Simulation summary

Nb3Ge2 (space group P4/mbm) | r2SCAN meta-GGA | electrical resistivity due to phonon scattering at 300 K in the direction of highest conductivity, calculated with r²SCAN: 51.43 μΩ cm